[EAM (force field)] Fe2Co3Ag3 in P4mm, +0.75% uniaxial strain along [001]: average volume per atom = 13.7 Å³/atom
[DFT (PBEsol)] MgSnSTe in P4/mmm: D_calc = 5.034 g/cc, average distance from each atom to its closest neighbor = 2.885 Å, lattice constant a = 4.080 Å, c = 5.998 Å, Mg-site bond length averaged over the 6 nearest neighbours = 2.923 Å
[DFT (r2SCAN)] hexagonal Na3Ag3FeO4 in P6_3mc: net magnetization = 0.00 Bohr magnetons per atom
[HSE06@PBE] ilmenite-type LiNbO3 in R-3: calculated band-gap energy = 5.84 eV [measured: LiNbO3 (R3c): band gap = 4.0 eV (approximate value)]
[PBE+D3(BJ)] tetragonal Ga4P2AsSb in P-42m (remark: without LO-TO splitting): ω_max(Γ) = 339 cm-1
[PW91] rhombohedral Hf6AlC7 in R-3m: calculated band-gap energy = 0.00 eV
[DFT (PBE)] hexagonal Pt2Si3 in P6_3/mmc, (0001) plane strained biaxially by +2.4%, remaining dimensions unchanged (remark: without LO-TO splitting): ω_max(Γ) = 307 cm-1
[PET-MAD-S 1.6 (machine-learned potential)] GaS (gallium monosulfide), ultrathin sheet, uniaxial strain ε_yy = +0.5%, y in-plane and ⊥ shortest lattice vector: total energy per atom referenced to zero strain = 0.384 meV per atom, uniaxial stress as force per unit width (positive for tension) = 0.404 N/m
[DFT (PBEsol)] ZrMoN2 in P4/mmm: D_calc = 8.265 g/cc, average distance from each atom to its closest neighbor = 2.208 Å, lattice constant a = 3.122 Å, c = 4.436 Å, Mo-site bond length averaged over the 6 nearest neighbours = 2.211 Å
[PET-OMat-S (machine-learned potential)] tetragonal CoRhAl2 in P4/mmm: bulk modulus K = 179 GPa
[DFT (LDA)] NbSe2 (niobium(IV) selenide), ultrathin sheet: DOS near E_F (about ±0.2 eV) = 0.869 states/eV per atom
[DFT (PBE)] trigonal Ru2IrCo in P3m1, (0001) plane strained biaxially by +2%, remaining dimensions unchanged: average distance from each atom to its closest neighbor = 2.621 Å, minimum first-shell coordination distance d_min of Ru = 2.590 Å, longest Ru–neighbour distance in the first coordination sphere = 2.759 Å